Crystal	Symmetry	Case	Method	Remark	Result	expt.
CaLaZn	I4mm, no. 107	(100) surface plane, 3.6 Å thick film	HSE06	-	work function 2.80 eV	-
AlO3V	P2_1/m, no. 11	-	r2SCAN	not the ground state	net magnetic moment 0.40 μB per atom	-
In7GaP2As6	Pmm2	-	SOGGA	-	calculated gap between filled and empty levels 0.044 eV	-
In7P2Sb5	Cm, no. 8	neutral phosphorus vacancy (V_P) (site 2 of 2), 42-site supercell, all Δμ = 0 relative to the elemental phases	vdW-DF-cx	doubtful: it includes the strain energy of another functional's geometry	formation energy 1.64 eV	-
AlB2-type scandium diboride	-	(10-11) surface plane, 8.5 Å thick film	PBEsol	-	density of states within about 0.2 eV of the Fermi level 0.329 states/eV per atom	-
cinnabar-type mercury(II) selenide	P3_221, no. 154	substitutional sodium on the mercury site (Na_Hg), 1 of 12 replaced	PET-OMat-S (machine-learned potential)	-	substitution energy -0.85 eV	-
HgMgS3Zn	Imm2, no. 44	(100) surface plane, 7.9 Å thick film	PET-OMat-S+D3(BJ) (machine-learned potential)	-	surface energy 0.56 J/m²	-
Br2Hg5O4	Ibam, no. 72	neutral oxygen vacancy (V_O), 44-atom supercell	HISS	-	calculated widest gap near the Fermi level 2.078 eV; calculated gap between filled and empty levels 2.078 eV	-
FeGa3Mg2	Cmcm, no. 63	(110) surface plane, 9.0 Å thick film	HSE06	-	density of states within about 0.2 eV of the Fermi level 0.271 states/eV per atom; spin polarisation near the Fermi level 10.68 %	-
BGa2InNP3	P1, no. 1	-	PBEsol	doubtful	static dielectric constant 16.9	-
AlInZr2	I4/mmm, no. 139	-	PET-OMat-S (machine-learned potential)	-	elastic constant C44 83.10 GPa; Poisson's ratio (Hill average) 0.293; longitudinal speed of sound in a polycrystal 4.928 km/s; transverse speed of sound in a polycrystal 2.666 km/s; elastic Debye temperature 322.2 K	-
MgO4SnZn2	Cm, no. 8	(010) surface plane, 8.4 Å thick film	LDA	doubtful: it includes the strain energy of another functional's geometry	surface energy 0.69 J/m²	-
Cu2ZnSnSe4	I-42m	Rh substituting for Cu, 10% Rh	r2SCAN	-	net spin moment of the cell 2.074 μB; largest spin moment on one atom 1.214 μB	-
altaite (lead monotelluride)	-	(110) surface plane, 13.7 Å thick film	r2SCAN	-	ionization potential 4.92 eV	PbTe (Fm-3m): ionisation energy 4.9 eV (photoemission threshold)
Ag3In8Zn	Pm-3m, no. 221	(111) surface plane, 7.5 Å thick film	PBEsol	-	work function 4.03 eV	-
Bi2GaIn6	-	(001) thin film, film thickness ~8 Å, plane indexed on the ordered lattice, Hg replacing the outermost In atoms	OFR2	-	work function 4.23 eV	-
Mo2S5Te3Ti2	P3m1, no. 156	neutral sulfur vacancy (V_S) (site 4 of 5), 36-site supercell, all Δμ = 0 relative to the elemental phases	r2SCAN+rVV10	-	formation energy 3.43 eV	-
GeNi3Se4	I-42m, no. 121	(100) surface plane, 5.4 Å thick film	HSE06	doubtful: it includes the strain energy of another functional's geometry	surface energy 0.27 J/m²	-
Sc2GeTe4	C2/m	-	r2SCAN	-	lattice constant a 15.53 Å; lattice constant b 4.164 Å; lattice constant c 7.248 Å	-
InN7Sc6	R-3, no. 148	neutral interstitial oxygen (O_i), 28-atom supercell	r2SCAN	-	calculated widest gap near the Fermi level 1.500 eV; calculated gap between filled and empty levels 1.500 eV	-
Ba2HfLaO6	C2/m, no. 12	substitutional niobium on the hafnium site (Nb_Hf), 1 of 4 replaced	HSE06	-	substitution energy -1.56 eV	-
SrMgTiPt2	I-4m2	Cd substituting for Mg, 1 in 5	PBEsol	-	density of states within about 0.4 eV of the Fermi level 0.901 states/eV per atom	-
Ni3SbSn2	Cmcm, no. 63	(100) surface plane, 5.9 Å thick film	r2SCAN	doubtful	density of states within about 0.2 eV of the Fermi level 0.452 states/eV per atom	-
FePt2Zr5	Pbam, no. 55	(100) surface plane, 3.6 Å thick film	r2SCAN	-	mean distance to the nearest neighbour 2.536 Å; distance between the film's outermost nuclei 2.334 Å; shortest distance between two atoms 2.326 Å	-
CGe3Si4	P3m1, no. 156	(11-20) surface plane, 5.5 Å thick film	r2SCAN	doubtful	density of states within about 0.2 eV of the Fermi level 0.192 states/eV per atom	-
Pd7Si2Y	I4/mmm, no. 139	(100) surface plane, 8.0 Å thick film	HSE12	-	calculated band gap 0.00 eV	-
wurtzite MgSe	P63mc	Ag substituting for Mg, 1 in 24	WC	doubtful: it includes the strain energy of another functional's geometry	substitution energy 3.68 eV	-
Ti2WB2	P4/mbm	(100) surface, 12.0 Å film	TM	-	density of states within about 0.2 eV of the Fermi level 0.560 states/eV per atom	-
Ti6Co7Al16	Fm-3m	Ni substituting for Co (site 1 of 2), 1 in 7	PBEsol	-	lattice constant a 11.67 Å; mean distance from the doped site to its 8 nearest neighbours 2.417 Å; change in volume per atom 0.290 %	-
C3Ge3Si4	Cm, no. 8	neutral germanium vacancy (V_Ge) (next to 4 Si), 30-atom supercell	r2SCAN	-	density of states within about 0.4 eV of the Fermi level 0.158 states/eV per atom	-
BeNaSb	P6_3/mmc, no. 194	(11-20) surface plane, 4.1 Å thick film	PBEsol	-	calculated band gap 1.63 eV	-
LiYB4H16	P-42m	neutral H vacancy (site 2 of 3), 44-atom cell	r2SCAN+D3(BJ)	-	mean outward shift of the defect site's first shell of neighbours 0.278 Å; largest shift of a host atom 0.294 Å	-